Relaxed structures from a DFT study of interstitial H near the interface of amorphous Al2O3 on amorphous SiO2

They can include metastable forms and reference structures, such as a clean host or a free molecule. Learned potentials proposed many of the starting structures, and made any amorphous part.

A periodic cell (Al52HO148Si35, charge +1), relaxed in r2SCAN:
236
Lattice="11 0 0 0 11 0 0 0 24.3453" pbc="T T T"
Al 2.378 8.442 0.035
Al 5.348 1.009 0.134
Al 2.497 2.923 0.135
O 2.881 6.346 0.186
Si 7.134 7.434 0.243
O 1.039 1.964 0.344
O 4.186 8.723 0.305
Si 8.901 5.171 0.416
O 4.074 2.175 0.503
Al 5.997 4.829 0.588
O 2.38 10.306 0.589
Al 0.871 0.227 0.754
Al 10.512 2.823 0.839
O 7.65 4.364 1.131
O 9.443 1.54 1.164
O 6.073 6.558 1.167
Al 9.854 7.778 1.233
O 8.098 8.331 1.237
O 9.548 6.057 1.646
Al 3.839 10.004 1.611
O 5.134 0.193 1.728
O 1.874 8.014 1.685
O 2.63 3.717 1.756
Al 2.384 6.327 1.925
O 5.43 4.125 2.077
Al 4.163 2.965 2.182
O 10.913 3.554 2.394
O 0.618 10.875 2.499
Al 8.506 1.282 2.56
O 10.518 8.544 2.602
Al 7.406 9.111 2.824
O 7.492 10.852 2.773
O 1.187 5.551 2.943
Al 5.434 6.793 2.911
O 5.789 8.487 2.919
Al 1.257 9.2 2.876
Al 7.128 4.123 3.003
Al 10.318 5.16 2.994
O 7.082 2.286 3.091
Al 1.513 3.696 3.192
O 3.689 6.449 3.171
O 3.064 9.879 3.179
Al 5.924 0.873 3.256
O 4.413 1.998 3.626
O 8.756 4.397 3.686
Al 0.318 0.885 3.919
O 1.654 2.008 3.889
O 6.366 5.631 3.925
O 9.598 1.371 3.96
O 8.375 8.394 4.081
O 10.165 6.279 4.33
Al 10.191 8.008 4.333
O 2.769 4.08 4.423
O 0.974 8.563 4.513
Al 3.86 10.294 4.687
O 5.546 10.839 4.675
Al 3.032 5.767 4.767
Al 3.154 2.349 4.989
Al 9.126 5.201 5.348
Al 9.404 2.383 5.407
O 10.87 3.329 5.411
O 0.243 10.908 5.453
O 2.99 0.544 5.601
O 3.555 8.811 5.619
O 4.402 5.721 5.819
Al 6.217 5.953 5.762
Al 7.878 8.229 5.796
O 8 6.403 6.016
Al 1.867 8.339 5.967
O 8.368 3.658 6.06
O 1.986 6.596 6.106
O 7.967 10.052 6.106
Al 6.496 0.044 6.223
O 6.097 7.744 6.154
O 9.832 8.36 6.182
Al 9.689 10.437 6.439
Al 1.589 0.161 6.587
O 6.543 1.683 6.607
O 9.489 1.245 6.738
O 3.521 2.975 6.689
O 10.293 5.488 6.732
Al 4.721 8.531 6.897
Al 10.974 3.933 7.028
O 6.096 4.612 7.033
Al 7.105 3.18 7.159
Al 4.332 4.564 7.267
O 5.59 10.008 7.261
O 1.678 9.521 7.351
Al 9.805 6.925 7.608
O 1.262 1.463 7.709
O 1.541 4.245 7.69
Al 1.831 5.96 7.814
O 10.115 10.489 8.187
Al 10.498 1.32 8.333
Al 2.509 2.817 8.251
O 3.529 5.893 8.334
O 10.124 3.117 8.383
O 0.461 6.981 8.451
O 8.751 8.129 8.521
O 3.986 8.761 8.533
O 8.709 5.705 8.765
O 7.352 3.301 8.968
O 4.239 3.638 8.988
Al 2.412 9.389 9.013
Al 5.698 9.626 9.001
Al 8.923 9.723 9.226
Al 8.974 4.054 9.349
O 7.311 10.409 9.324
Al 7.735 7.009 9.414
O 6.211 7.933 9.637
O 5.043 0.133 9.725
Al 5.821 3.658 9.841
O 1.918 2.735 9.945
O 2.412 10.859 9.978
Al 3.702 5.343 10.123
O 10.817 1.039 10.184
O 1.745 5.46 10.194
Al 0.672 6.885 10.225
O 1.883 8.219 10.319
O 5.61 5.299 10.407
Al 6.658 0.658 10.518
Al 1.564 1.245 10.811
O 9.497 9.875 10.846
O 8.277 1.242 10.944
O 9.765 4.162 10.906
O 5.9 2.421 11.125
O 3.991 6.874 11.132
Al 4.005 10.83 11.106
Si 9.635 0.423 11.213
O 7.774 6.766 11.154
Al 5.844 6.974 11.22
O 10.326 7.258 11.195
Al 1.504 3.962 11.281
Si 2.918 7.989 11.628
O 3.309 4.157 11.704
O 3.679 9.329 11.897
O 5.813 10.911 11.95
O 3.085 0.997 12.064
Si 9.058 7.079 12.149
O 0.93 2.369 12.2
O 7.574 4.002 12.268
Si 9.16 4.297 12.401
Si 6.42 2.973 12.616
O 0.899 4.946 12.633
O 10.169 0.626 12.73
O 2.003 7.384 12.801
O 6 7.753 12.814
O 9.255 5.762 13.064
O 8.586 8.253 13.169
Si 10.771 2.017 13.316
Si 3.688 4.024 13.294
O 9.717 3.205 13.425
O 5.295 3.873 13.365
Si 6.08 0.254 13.505
O 6.84 1.699 13.531
Si 1.636 5.987 13.576
Si 3.228 1.104 13.695
Si 7.084 8.433 13.774
O 3.096 2.686 14.024
O 3.07 5.316 14.08
O 4.637 0.492 14.196
O 6.876 10.017 14.151
O 2.109 0.19 14.415
O 0.678 6.421 14.794
O 0.157 1.762 14.862
O 7.007 7.723 15.27
Si 1.057 0.631 15.564
O 0.204 10.394 16.126
Si 10.959 6.529 16.209
H 4.964 6.993 16.229
O 9.748 5.473 16.458
O 10.315 8.001 16.46
O 1.879 1.266 16.783
Si 6.982 7.874 16.85
O 5.335 7.166 17.113
Si 10.681 9.365 17.247
O 1.099 6.26 17.321
O 7.054 9.402 17.371
O 8.162 1.187 17.625
O 7.735 6.713 17.638
O 1.625 3.685 17.665
Si 8.837 5.512 17.801
O 3.198 8.239 17.838
O 8.18 4.022 17.973
Si 1.846 2.154 18.106
O 9.421 9.952 18.057
Si 7.965 10.611 18.126
Si 1.777 5.164 18.269
O 3.367 5.595 18.268
Si 4.112 7.014 18.334
O 0.744 9.033 18.406
Si 8.011 2.525 18.612
O 3.267 2.007 18.876
Si 2.24 8.985 18.933
O 9.732 6.065 19.033
O 0.724 1.573 19.145
O 2.787 10.457 19.142
O 6.518 2.3 19.226
O 7.27 10.781 19.582
O 1.07 5.165 19.725
O 4.753 7.224 19.792
Si 3.339 0.757 19.91
O 9.057 2.431 19.863
Si 6.342 0.991 20.19
O 4.841 0.458 20.293
Si 10.647 5.702 20.334
O 2.389 8.079 20.27
Si 0.764 1.346 20.772
O 9.669 4.686 21.118
Si 3.703 7.525 21.055
O 2.33 1.071 21.155
Si 9.63 3.101 21.246
O 10.81 0.171 21.298
O 0.033 6.79 21.42
O 0.181 2.676 21.466
O 6.693 1.419 21.669
O 3.412 6.205 21.905
O 4.37 8.661 21.971
O 9.954 8.94 22.1
O 8.745 2.671 22.514
Si 0.057 7.867 22.617
Si 10.049 10.474 22.567
O 8.566 0.066 22.812
Si 7.745 1.452 22.883
O 1.576 8.368 22.869
O 2.507 4.073 23.226
Si 3.443 5.371 23.302
Si 5.072 9.174 23.318
O 5.146 10.747 23.336
O 6.474 8.375 23.491
O 4.976 4.921 23.589
O 8.03 6.262 23.873
O 10.838 10.506 23.954
O 10.562 7.396 24.078
O 6.884 1.738 24.211
O 10.015 4.2 24.217

A periodic cell (Al52HO148Si35, charge +1), relaxed in r2SCAN:
236
Lattice="11 0 0 0 11 0 0 0 24.3453" pbc="T T T"
Al 5.333 0.992 0.137
Al 2.399 8.408 0.057
Al 2.495 2.917 0.151
O 2.874 6.335 0.198
Si 7.129 7.411 0.24
O 1.048 1.949 0.373
Si 8.896 5.143 0.41
O 4.209 8.686 0.351
O 4.064 2.159 0.52
Al 5.991 4.809 0.583
O 2.417 10.281 0.612
Al 0.919 0.208 0.766
Al 10.51 2.798 0.848
O 7.645 4.342 1.134
O 9.416 1.537 1.165
O 6.069 6.538 1.168
Al 9.844 7.758 1.24
O 8.087 8.307 1.244
O 9.55 6.029 1.639
Al 3.868 9.97 1.64
O 5.144 0.182 1.739
O 1.868 7.988 1.7
O 2.633 3.719 1.77
Al 2.379 6.3 1.936
O 5.431 4.109 2.079
Al 4.162 2.953 2.193
O 10.913 3.537 2.398
O 0.627 10.854 2.505
Al 8.505 1.264 2.57
O 10.512 8.528 2.606
Al 7.399 9.094 2.826
O 7.492 10.835 2.785
Al 5.431 6.776 2.908
O 5.777 8.475 2.921
Al 1.258 9.178 2.882
Al 7.127 4.107 3
Al 10.314 5.141 2.995
O 1.182 5.532 2.963
O 7.081 2.27 3.099
Al 1.509 3.678 3.203
O 3.688 6.427 3.178
O 3.069 9.854 3.196
Al 5.925 0.86 3.266
O 4.416 1.985 3.636
O 8.755 4.375 3.691
Al 0.322 0.865 3.92
O 1.659 1.986 3.889
O 6.369 5.62 3.925
O 9.602 1.351 3.964
O 8.368 8.378 4.085
O 10.152 6.265 4.326
Al 10.186 7.992 4.333
O 2.765 4.059 4.436
O 0.971 8.541 4.519
Al 3.862 10.274 4.699
O 5.546 10.823 4.684
Al 3.031 5.747 4.772
Al 3.155 2.329 4.993
Al 9.121 5.186 5.347
Al 9.409 2.365 5.407
O 10.88 3.302 5.412
O 0.243 10.888 5.455
O 2.991 0.526 5.609
O 3.555 8.792 5.632
O 4.405 5.697 5.819
Al 6.217 5.937 5.761
Al 7.877 8.213 5.799
O 7.999 6.387 6.021
Al 1.866 8.317 5.971
O 8.377 3.641 6.067
O 1.99 6.575 6.112
O 7.968 10.034 6.115
Al 6.498 0.027 6.229
O 6.096 7.728 6.159
O 9.832 8.343 6.182
Al 9.69 10.419 6.441
Al 1.588 0.141 6.588
O 6.546 1.665 6.615
O 9.49 1.227 6.74
O 3.529 2.952 6.693
O 10.299 5.471 6.723
Al 4.723 8.514 6.906
Al 10.978 3.917 7.024
O 6.103 4.594 7.033
Al 7.11 3.163 7.161
Al 4.34 4.54 7.265
O 5.59 9.994 7.27
O 1.675 9.502 7.353
Al 9.814 6.908 7.6
O 1.266 1.441 7.712
O 1.546 4.223 7.687
Al 1.84 5.936 7.82
Al 2.513 2.795 8.247
O 10.119 10.473 8.189
Al 10.501 1.304 8.331
O 3.541 5.868 8.33
O 10.13 3.101 8.382
O 0.466 6.959 8.447
O 8.763 8.11 8.52
O 3.987 8.749 8.541
O 8.713 5.682 8.751
O 7.355 3.278 8.972
O 4.246 3.611 8.991
Al 2.409 9.371 9.011
Al 5.702 9.604 9.005
Al 8.934 9.701 9.23
Al 8.977 4.036 9.344
O 7.318 10.378 9.338
Al 7.739 6.985 9.394
O 6.21 7.9 9.605
O 5.055 0.104 9.756
Al 5.826 3.624 9.848
O 1.926 2.713 9.942
O 2.416 10.841 9.983
Al 3.709 5.312 10.116
O 10.823 1.026 10.184
O 1.752 5.438 10.179
Al 0.677 6.863 10.221
O 1.883 8.201 10.311
O 5.614 5.269 10.407
Al 6.672 0.623 10.536
Al 1.566 1.228 10.811
O 9.512 9.861 10.848
O 8.286 1.223 10.948
O 9.76 4.154 10.901
O 5.91 2.383 11.138
O 7.77 6.747 11.136
O 3.991 6.852 11.112
Al 3.99 10.799 11.109
Si 9.645 0.409 11.214
Al 5.84 6.953 11.187
O 10.323 7.247 11.178
Al 1.515 3.943 11.271
Si 2.921 7.964 11.618
O 3.319 4.129 11.695
O 3.679 9.303 11.9
O 5.862 10.848 11.98
O 3.09 0.965 12.082
Si 9.053 7.075 12.127
O 0.94 2.351 12.198
O 7.58 3.98 12.277
Si 9.164 4.295 12.399
Si 6.432 2.947 12.625
O 0.893 4.93 12.605
O 10.172 0.618 12.733
O 1.994 7.358 12.777
O 5.984 7.783 12.753
O 9.245 5.766 13.055
O 8.566 8.27 13.124
Si 10.778 2.012 13.314
Si 3.695 4.005 13.289
O 9.729 3.205 13.42
O 5.301 3.838 13.367
Si 6.083 0.235 13.522
O 6.857 1.67 13.548
Si 1.64 5.961 13.556
Si 3.229 1.091 13.712
Si 7.067 8.394 13.741
O 3.099 2.672 14.025
O 3.067 5.294 14.053
O 4.645 0.48 14.209
O 6.842 9.985 14.257
O 2.123 0.193 14.465
O 0.675 6.387 14.764
O 0.156 1.762 14.86
O 7.02 7.646 15.197
Si 1.054 0.651 15.592
H 6.958 9.88 16.019
O 0.195 10.412 16.143
Si 10.989 6.524 16.188
O 10.343 8.001 16.397
O 9.786 5.46 16.46
O 1.826 1.306 16.827
Si 6.833 7.726 16.767
O 7.077 9.559 16.961
Si 10.689 9.336 17.224
O 1.129 6.309 17.3
O 5.374 7.339 17.253
O 8.234 1.274 17.574
O 1.706 3.76 17.648
O 7.819 6.799 17.592
Si 8.874 5.568 17.795
O 3.182 8.351 17.915
O 8.177 4.091 18.002
O 9.373 9.906 17.986
Si 8.017 10.712 18.016
Si 1.862 2.236 18.123
Si 1.85 5.245 18.255
O 3.41 5.703 18.265
Si 4.176 7.134 18.314
O 0.688 9.017 18.43
Si 8.022 2.59 18.611
O 3.293 2.021 18.854
O 9.768 6.137 19.014
Si 2.18 9.013 18.999
O 0.738 1.748 19.209
O 6.528 2.276 19.183
O 2.602 10.525 19.264
O 7.18 10.721 19.382
O 1.106 5.218 19.703
O 4.7 7.287 19.846
Si 3.308 0.803 19.926
O 9.057 2.441 19.855
Si 6.315 0.937 20.1
O 4.815 0.415 20.215
Si 10.684 5.747 20.306
O 2.315 8.109 20.334
Si 0.791 1.426 20.82
O 9.693 4.716 21.051
Si 3.644 7.53 21.076
O 2.376 1.246 21.195
Si 9.576 3.149 21.247
O 10.95 0.138 21.276
O 0.025 6.813 21.426
O 6.72 1.248 21.587
O 0.077 2.645 21.596
O 3.364 6.193 21.916
O 4.3 8.643 22.037
O 9.961 8.978 22.109
O 8.545 2.829 22.435
Si 0.043 7.88 22.629
Si 10.134 10.512 22.552
O 8.701 0.214 22.777
Si 7.723 1.487 22.821
O 1.56 8.36 22.915
O 2.487 4.062 23.242
Si 3.424 5.36 23.305
Si 5.059 9.147 23.344
O 5.13 10.72 23.355
O 6.473 8.358 23.489
O 4.958 4.907 23.592
O 8.017 6.232 23.872
O 10.891 10.511 23.955
O 6.842 1.74 24.139
O 10.515 7.388 24.07
O 10.004 4.162 24.209

A periodic cell (Al52HO148Si35, charge +1), relaxed in r2SCAN:
236
Lattice="11 0 0 0 11 0 0 0 24.3453" pbc="T T T"
Al 2.39 8.407 0.063
Al 5.343 1.006 0.151
Al 2.495 2.921 0.16
O 2.869 6.345 0.215
Si 7.117 7.423 0.254
O 1.044 1.96 0.381
Si 8.887 5.154 0.424
O 4.196 8.7 0.373
O 4.071 2.174 0.532
Al 5.984 4.824 0.602
O 2.392 10.29 0.617
Al 0.892 0.218 0.757
Al 10.508 2.811 0.852
O 9.425 1.541 1.176
O 7.637 4.354 1.156
O 6.058 6.553 1.188
Al 9.835 7.765 1.242
O 8.077 8.316 1.259
Al 3.844 10.001 1.636
O 9.538 6.039 1.659
O 1.854 7.995 1.709
O 5.134 0.197 1.758
O 2.627 3.719 1.786
Al 2.371 6.311 1.949
O 5.423 4.126 2.102
Al 4.16 2.962 2.204
O 10.907 3.548 2.408
O 0.613 10.869 2.502
Al 8.493 1.278 2.568
O 10.496 8.546 2.607
Al 7.395 9.107 2.836
O 7.483 10.848 2.798
Al 5.425 6.789 2.924
Al 1.244 9.196 2.875
Al 7.119 4.122 3.016
Al 10.308 5.15 3.01
O 1.179 5.541 2.984
O 5.779 8.483 2.96
O 7.073 2.283 3.115
Al 1.502 3.687 3.215
O 3.681 6.439 3.192
O 3.059 9.872 3.2
Al 5.92 0.869 3.284
O 4.408 1.994 3.652
O 8.748 4.378 3.716
Al 0.305 0.879 3.913
O 1.643 1.998 3.912
O 6.365 5.639 3.947
O 9.59 1.373 3.965
O 8.364 8.412 4.106
O 10.136 6.285 4.333
Al 10.174 8.013 4.335
O 2.761 4.065 4.45
O 0.961 8.554 4.512
Al 3.858 10.292 4.701
O 5.542 10.845 4.717
Al 3.031 5.751 4.779
Al 3.149 2.34 5.003
Al 9.393 2.406 5.393
O 10.861 3.35 5.41
Al 9.11 5.213 5.362
O 0.226 10.902 5.447
O 2.985 0.538 5.621
O 3.555 8.813 5.643
O 4.4 5.707 5.834
Al 6.208 5.965 5.781
Al 7.865 8.239 5.816
Al 1.866 8.324 5.948
O 7.988 6.416 6.036
O 8.371 3.67 6.096
O 1.989 6.588 6.118
O 6.086 7.76 6.205
O 9.824 8.369 6.194
O 7.942 10.054 6.152
Al 6.476 0.054 6.276
Al 9.674 10.444 6.43
Al 1.569 0.154 6.578
O 9.479 1.256 6.723
O 6.529 1.694 6.664
O 3.527 2.969 6.71
O 10.292 5.51 6.738
Al 4.71 8.555 6.934
Al 10.957 3.95 7.028
O 6.106 4.625 7.054
Al 7.108 3.192 7.193
Al 4.349 4.553 7.284
O 1.646 9.5 7.327
O 5.547 10.045 7.334
Al 9.818 6.946 7.611
O 1.25 1.465 7.695
O 1.528 4.248 7.687
Al 1.842 5.956 7.825
Al 2.488 2.818 8.231
O 10.119 10.499 8.174
Al 10.482 1.332 8.306
O 3.54 5.876 8.347
O 10.12 3.125 8.389
O 0.48 6.998 8.463
O 8.764 8.129 8.541
O 3.958 8.76 8.573
O 8.727 5.701 8.788
O 7.348 3.313 9.003
O 4.263 3.626 9.018
Al 2.341 9.322 8.973
Al 5.709 9.606 9.064
Al 8.931 9.734 9.213
O 7.321 10.416 9.291
Al 8.977 4.047 9.378
Al 7.747 7.003 9.42
O 6.211 7.912 9.644
O 1.926 2.748 9.931
Al 5.83 3.614 9.902
O 2.328 10.841 9.892
O 5.098 0.038 9.979
Al 3.723 5.315 10.127
O 10.836 1.046 10.154
O 1.755 5.458 10.186
Al 0.673 6.871 10.241
O 1.879 8.213 10.35
O 5.625 5.269 10.454
Al 6.766 0.595 10.585
Al 1.514 1.282 10.785
O 8.357 1.342 10.81
O 9.493 9.911 10.836
O 9.795 4.186 10.924
Al 3.745 10.76 10.989
O 4.003 6.862 11.131
Si 9.647 0.463 11.177
O 5.923 2.36 11.212
O 7.777 6.778 11.167
Al 5.851 6.953 11.229
O 10.33 7.291 11.199
Al 1.508 3.978 11.277
Si 2.934 7.967 11.645
O 3.32 4.144 11.701
O 3.703 9.319 11.9
O 2.985 0.945 12.019
Si 9.066 7.101 12.149
O 6.518 10.666 12.07
O 0.92 2.395 12.182
O 7.612 3.999 12.277
Si 9.196 4.321 12.422
O 0.892 4.975 12.607
O 10.142 0.667 12.706
Si 6.454 2.994 12.67
O 2.031 7.376 12.825
O 5.984 7.749 12.83
O 9.257 5.795 13.075
O 8.571 8.286 13.163
Si 10.781 2.034 13.317
Si 3.712 4.019 13.29
O 5.323 3.912 13.373
Si 6.236 0.273 13.485
O 9.75 3.239 13.46
Si 3.25 1.062 13.641
O 6.889 1.75 13.643
Si 1.639 5.977 13.592
Si 7.092 8.298 13.817
O 4.703 0.412 13.934
O 3.174 2.635 13.976
O 3.051 5.27 14.08
O 6.871 9.992 14.425
O 2.211 0.178 14.484
O 0.214 1.73 14.83
O 0.668 6.402 14.787
O 7.052 7.65 15.282
H 6.89 9.986 15.427
Si 1.113 0.635 15.597
O 0.265 10.392 16.139
Si 10.977 6.536 16.22
O 10.339 8.017 16.418
O 9.776 5.47 16.465
O 1.865 1.328 16.817
Si 6.876 7.837 16.881
O 7.105 9.512 17.089
Si 10.697 9.356 17.244
O 1.13 6.306 17.313
O 5.404 7.352 17.283
O 8.164 1.234 17.572
O 7.824 6.796 17.642
O 1.723 3.764 17.66
Si 8.857 5.554 17.806
O 3.19 8.343 17.927
O 8.179 4.062 17.993
O 9.424 9.982 18.004
Si 7.973 10.642 18.025
Si 1.882 2.24 18.132
Si 1.867 5.25 18.269
O 3.425 5.708 18.271
Si 4.202 7.138 18.323
O 0.699 9.005 18.441
Si 8.007 2.553 18.6
O 3.309 2.022 18.869
O 9.784 6.093 19.018
Si 2.189 9.011 19.004
O 0.75 1.736 19.201
O 6.52 2.278 19.215
O 2.612 10.527 19.248
O 7.233 10.737 19.462
O 1.132 5.219 19.722
O 9.054 2.424 19.847
Si 3.323 0.793 19.93
O 4.702 7.289 19.868
Si 6.327 0.934 20.128
O 4.825 0.394 20.222
Si 10.696 5.727 20.313
O 2.317 8.123 20.351
Si 0.794 1.399 20.809
O 9.717 4.693 21.068
Si 3.643 7.536 21.086
O 2.377 1.223 21.195
Si 9.578 3.124 21.236
O 10.953 0.107 21.262
O 0.023 6.802 21.433
O 6.67 1.283 21.631
O 0.075 2.61 21.592
O 3.358 6.202 21.933
O 4.285 8.648 22.061
O 9.941 8.963 22.12
O 8.557 2.819 22.441
Si 10.119 10.504 22.536
Si 0.03 7.87 22.633
O 8.685 0.205 22.752
Si 7.719 1.489 22.828
O 1.541 8.36 22.93
O 2.48 4.072 23.259
Si 3.418 5.37 23.317
Si 5.046 9.158 23.361
O 5.112 10.731 23.383
O 6.462 8.372 23.508
O 4.95 4.916 23.614
O 8 6.239 23.891
O 10.868 10.521 23.947
O 10.501 7.375 24.076
O 6.867 1.73 24.173
O 9.993 4.175 24.224

A periodic cell (Al52HO148Si35, charge -1), relaxed in r2SCAN:
236
Lattice="11 0 0 0 11 0 0 0 24.3453" pbc="T T T"
Al 2.374 8.441 0.026
Al 5.379 1.028 0.086
Al 2.483 2.897 0.131
O 2.867 6.357 0.22
Si 7.121 7.451 0.248
O 1.014 1.954 0.335
O 4.172 8.758 0.31
Si 8.888 5.195 0.418
O 4.078 2.168 0.474
Al 5.978 4.844 0.577
O 2.346 10.335 0.579
Al 0.821 0.223 0.745
Al 10.496 2.826 0.824
O 7.633 4.381 1.131
O 9.444 1.538 1.183
O 6.057 6.572 1.173
Al 9.857 7.783 1.227
O 8.096 8.336 1.247
Al 3.812 10.063 1.57
O 5.144 0.215 1.703
O 9.514 6.07 1.669
O 1.875 8.041 1.691
O 2.623 3.663 1.765
Al 2.374 6.36 1.938
O 5.42 4.122 2.066
Al 4.17 2.942 2.153
O 10.906 3.545 2.394
O 0.605 10.88 2.506
Al 8.502 1.282 2.568
O 10.523 8.542 2.605
Al 7.416 9.106 2.829
O 7.492 10.85 2.781
O 1.178 5.545 2.918
Al 5.426 6.795 2.914
Al 1.258 9.216 2.877
Al 7.122 4.127 2.986
Al 10.311 5.154 2.981
O 5.808 8.477 2.963
O 7.076 2.287 3.086
Al 5.921 0.871 3.241
Al 1.51 3.693 3.183
O 3.677 6.459 3.191
O 3.073 9.905 3.159
O 4.409 1.996 3.615
O 8.75 4.395 3.683
Al 0.31 0.89 3.92
O 1.646 2.008 3.901
O 6.357 5.623 3.917
O 9.589 1.369 3.972
O 8.393 8.394 4.083
O 10.179 6.269 4.326
Al 10.204 7.999 4.331
O 2.75 4.087 4.428
O 0.991 8.556 4.513
Al 3.866 10.29 4.674
O 5.548 10.845 4.669
Al 3.03 5.767 4.787
Al 3.152 2.349 4.978
Al 9.137 5.193 5.343
Al 9.405 2.383 5.415
O 10.864 3.336 5.404
O 0.245 10.904 5.448
O 2.995 0.538 5.591
O 3.564 8.807 5.608
O 4.41 5.716 5.82
Al 6.224 5.948 5.751
Al 7.891 8.222 5.794
O 8.003 6.396 5.992
Al 1.877 8.332 5.975
O 8.371 3.658 6.059
O 1.999 6.594 6.139
O 7.976 10.049 6.098
Al 6.503 0.04 6.215
O 6.106 7.738 6.152
O 9.843 8.354 6.177
Al 9.696 10.435 6.438
Al 1.596 0.158 6.58
O 6.561 1.679 6.597
O 9.496 1.242 6.74
O 3.536 2.967 6.668
O 10.301 5.49 6.727
Al 4.729 8.528 6.891
Al 10.995 3.941 7.019
O 6.107 4.607 7.015
Al 7.112 3.177 7.157
Al 4.347 4.553 7.267
O 1.687 9.523 7.345
O 5.601 10.003 7.251
Al 9.822 6.922 7.616
O 1.272 1.469 7.687
O 1.567 4.243 7.667
Al 1.852 5.953 7.876
Al 2.533 2.812 8.241
O 10.129 10.486 8.178
Al 10.515 1.324 8.333
O 3.565 5.878 8.34
O 10.136 3.124 8.365
O 0.465 6.989 8.453
O 8.756 8.131 8.506
O 3.988 8.757 8.515
O 8.712 5.706 8.736
O 7.363 3.307 8.956
O 4.266 3.601 8.954
Al 2.424 9.397 9.016
Al 5.712 9.618 8.996
Al 8.941 9.72 9.226
Al 8.985 4.06 9.336
O 7.326 10.399 9.317
Al 7.738 7.007 9.401
O 6.213 7.926 9.608
O 5.057 0.127 9.703
Al 5.83 3.653 9.838
O 1.926 2.751 9.921
O 2.425 10.879 9.949
Al 3.718 5.355 10.142
O 1.75 5.473 10.134
O 10.84 1.053 10.166
Al 0.674 6.901 10.239
O 1.889 8.228 10.311
O 5.605 5.296 10.391
Al 6.67 0.653 10.517
Al 1.591 1.263 10.806
O 9.541 9.886 10.827
O 8.299 1.238 10.91
O 9.783 4.168 10.881
O 5.912 2.406 11.101
O 7.769 6.734 11.124
O 3.995 6.889 11.122
Al 4.036 10.844 11.105
Si 9.661 0.433 11.201
Al 5.859 6.98 11.231
O 10.296 7.264 11.152
Al 1.504 3.982 11.263
Si 2.923 7.999 11.637
O 3.312 4.179 11.668
O 3.671 9.348 11.877
O 5.809 10.919 11.934
O 3.099 1.023 12.027
Si 9.041 7.091 12.137
O 0.941 2.398 12.172
O 7.585 3.981 12.215
Si 9.165 4.304 12.378
Si 6.431 2.962 12.602
O 0.894 4.995 12.581
O 10.201 0.645 12.708
O 1.981 7.397 12.78
O 6.014 7.774 12.779
O 9.254 5.766 13.032
O 8.574 8.281 13.101
Si 10.794 2.038 13.307
O 5.301 3.876 13.312
Si 3.696 4.047 13.272
O 9.724 3.211 13.392
Si 6.093 0.229 13.507
O 6.854 1.685 13.502
Si 1.616 6.005 13.588
Si 3.236 1.123 13.67
Si 7.089 8.382 13.832
O 3.101 2.705 13.982
O 3.056 5.325 14.034
O 6.886 10.001 14.118
O 4.641 0.515 14.161
O 2.098 0.211 14.344
O 0.197 1.804 14.839
O 0.662 6.411 14.801
O 7.126 7.634 15.237
Si 1.076 0.641 15.535
O 0.205 10.426 16.07
Si 10.972 6.548 16.257
O 9.73 5.545 16.49
O 10.44 8.052 16.504
H 5.387 8.755 16.473
O 1.942 1.265 16.724
Si 6.603 7.946 16.801
O 1.127 6.183 17.32
O 5.501 6.658 17.326
Si 10.758 9.429 17.277
O 7.309 9.515 17.308
O 8.243 1.289 17.606
O 7.812 6.992 17.599
O 1.496 3.602 17.738
Si 8.724 5.705 17.782
O 3.279 7.972 17.854
O 8.136 4.147 17.96
Si 1.824 2.079 18.098
Si 8.084 10.667 18.093
O 9.621 10.133 18.163
Si 1.763 5.094 18.308
Si 4.268 6.742 18.295
O 0.929 9.128 18.334
O 3.345 5.389 18.394
Si 8.033 2.635 18.552
Si 2.417 8.892 18.841
O 3.236 1.956 18.883
O 3.107 10.335 18.983
O 0.72 1.355 19.074
O 9.657 6.083 19.089
O 6.545 2.376 19.187
O 7.382 10.89 19.579
O 1.02 5.153 19.749
Si 3.41 0.653 19.837
O 9.082 2.521 19.824
O 4.708 7.052 19.865
Si 6.412 1.065 20.142
O 4.907 0.551 20.335
Si 10.608 5.708 20.329
O 2.395 8.152 20.295
Si 0.769 1.193 20.701
Si 3.676 7.484 21.025
O 2.319 0.818 21.061
Si 9.726 3.072 21.204
O 9.746 4.663 21.222
O 10.752 0.127 21.349
O 0.28 2.598 21.334
O 0.02 6.806 21.416
O 6.756 1.538 21.632
O 3.29 6.227 21.958
O 4.353 8.605 21.994
O 9.869 8.894 22.18
O 8.933 2.554 22.524
Si 0.024 7.844 22.624
Si 9.975 10.436 22.598
O 8.484 0.007 22.849
Si 7.783 1.462 22.848
O 1.514 8.405 22.906
O 2.464 4.079 23.266
Si 3.395 5.381 23.313
Si 5.055 9.177 23.294
O 5.141 10.753 23.318
O 6.467 8.405 23.516
O 4.934 4.934 23.6
O 8.004 6.273 23.879
O 10.75 10.476 24.007
O 10.556 7.325 24.093
O 6.906 1.778 24.177
O 10.001 4.219 24.24
